Calculated properties

compound, space group, case, theory, result
hexagonal TaB2 (10-11)/B1 MgO (100) junction, -, -, r²SCAN+rVV10, closest atomic contact across the interface 2.40 Å; interface dipole potential step ΔV 1.75 eV
Zr3P, No. 62, (111) surface plane, PBEsol, surface formation energy 2.08 J m⁻²